Relaxed structures from a DFT study of the aqueous cleavage of the Ti-N bond of Ti(OOH)(OH)2-NHTi(OH)3 (a cluster model of titanium nitride in peroxide) by HF; 3 further explicit waters

They can include metastable forms and fragments. Learned potentials proposed many of the starting structures.

An intermediate (1 F, 14 H, 1 N, 10 O and 2 Ti atoms, singlet), relaxed in B3LYP-D4 in a continuum of water:
28
pbc="F F F"
O -0.412 -2.546 0.978
O 0.746 -1.666 1.074
Ti -0.107 -0.269 2.109
O 2.076 1.961 -0.026
O 1.02 0.952 2.223
N -1.306 0.426 0.523
Ti -1.052 0.152 -1.57
O -1.228 -1.736 -1.397
O -2.5 0.675 -2.15
O 1.37 -0.475 -1.264
F -1.529 0.007 3.306
O 0.522 -1.559 3.805
O -0.118 -0.017 -3.551
O -0.08 2.082 -1.538
H -0.761 -2.322 0.059
H 2.735 2.657 0.111
H -0.654 2.839 -1.345
H -2.23 0.021 0.709
H -2.067 -2.146 -1.655
H -0.159 -1.766 4.465
H 1.869 0.305 -0.95
H 1.765 1.667 0.872
H 0.956 -2.4 3.586
H 1.254 -1.027 -0.453
H -0.254 0.719 -4.169
H 0.843 -0.141 -3.476
H 0.734 2.176 -0.962
H -1.431 1.43 0.684

The products' complex (1 F, 14 H, 1 N, 10 O and 2 Ti atoms, singlet), relaxed in B3LYP-D4 in a continuum of water:
28
pbc="F F F"
O 0.491 2.61 0.096
O -0.941 2.528 -0.215
Ti 0.169 2.297 -1.747
O -0.551 0.698 -2.34
O 2.864 -0.308 -0.769
N -2.06 -2.455 1.515
Ti -0.303 -1.159 1.718
O -1.741 0.321 1.002
O 0.895 -2.587 1.582
O -0.474 -0.873 3.334
F 1.997 1.967 -2.021
O -0.359 -1.518 -0.758
O 1.153 0.255 1.2
O -0.185 3.671 -2.874
H 1.265 -2.982 2.386
H -0.507 0.465 -3.283
H -0.052 4.618 -2.701
H -2.93 -1.987 1.78
H -1.447 1.149 0.519
H 0.876 1.161 0.896
H 1.825 -0.038 0.52
H -1.986 -3.295 2.094
H 0.482 -1.927 -1.013
H -0.432 -0.713 -1.327
H 3.801 -0.253 -0.529
H 2.683 0.503 -1.292
H -2.365 0.616 1.682
H -2.169 -2.765 0.545

The reactants' complex (1 F, 14 H, 1 N, 10 O and 2 Ti atoms, singlet), relaxed in B3LYP-D4 in a continuum of water:
28
pbc="F F F"
O 1.177 -2.04 0.545
O 1.697 -0.768 1.041
Ti -0.098 -0.809 1.73
O -1.259 -1.996 2.539
O -1.349 1.904 -1.405
N -1.216 -0.647 -0.029
Ti -0.509 0.023 -1.925
O 0.795 -1.396 -1.876
O -1.689 -0.502 -2.938
O 0.605 1.12 -3.442
F -0.202 2.844 0.594
O -0.459 0.88 2.169
O 1.082 -1.241 3.578
O 1.421 1.265 -0.816
H 1.05 -1.858 -0.473
H -2.316 1.958 -1.362
H 0.984 1.936 -0.239
H -1.56 -1.595 -0.216
H 0.648 -2.166 -2.445
H -0.363 1.706 1.586
H 0.109 1.677 -4.064
H -0.97 2.355 -0.57
H 1.71 0.562 -0.195
H 1.272 1.692 -3.023
H 1.892 -0.723 3.71
H 0.605 -1.224 4.424
H -1.006 -2.858 2.902
H -2.052 -0.102 0.202

The reactants' complex (1 F, 14 H, 1 N, 10 O and 2 Ti atoms, singlet), relaxed in B3LYP-D4 in a continuum of water:
28
pbc="F F F"
O 0.832 -2.389 1.121
O 1.497 -1.297 1.827
Ti -0.336 -1.08 2.286
O -0.937 -2.201 3.583
O -1.504 1.682 -0.569
N -1.56 -0.942 0.668
Ti -0.813 -0.186 -1.256
O 0.454 -1.642 -1.252
O -2.062 -0.681 -2.191
O 0.146 0.893 -2.815
F -0.135 2.599 1.308
O -0.44 0.608 2.798
O 2.654 1.522 -2.28
O 1.273 0.845 -0.073
H 0.775 -2.1 0.113
H -2.457 1.793 -0.435
H 0.926 1.574 0.499
H -1.901 -1.882 0.438
H 0.243 -2.418 -1.793
H -0.308 1.469 2.269
H 1.121 1.118 -2.755
H -1.02 2.12 0.217
H 1.6 0.161 0.544
H -0.041 0.616 -3.725
H 2.369 1.295 -1.359
H 3.308 0.848 -2.521
H -1.292 -1.935 4.446
H -2.392 -0.392 0.906

An intermediate (1 F, 14 H, 1 N, 10 O and 2 Ti atoms, singlet), relaxed in B3LYP-D4 in a continuum of water:
28
pbc="F F F"
O -0.421 2.977 0.355
O -1.109 1.741 0.074
Ti 0.31 0.379 -1.732
O 1.08 -0.11 -3.103
O 1.488 1.678 -0.886
N 1.033 -1.105 -0.343
Ti 0.547 -1.06 1.659
O -0.611 -2.398 1.47
O 1.946 0.616 1.469
O 1.718 -1.726 2.901
F -1.366 -0.53 -1.694
O -0.737 2.023 -2.727
O -0.645 0.274 2.245
O -2.341 -2.708 -0.51
H 0.456 2.777 -0.072
H 2.054 -1.064 -0.433
H 2.271 1.983 -1.367
H 0.758 -2.013 -0.727
H -1.317 -2.58 0.782
H 1.857 1.124 0.608
H 1.516 -2.539 3.391
H -1.122 1.818 -3.595
H -1.446 2.435 -2.206
H -0.985 1.221 0.921
H 1.891 1.268 2.185
H -1.496 -0.024 2.603
H -3.268 -2.558 -0.271
H -2.061 -1.896 -0.996
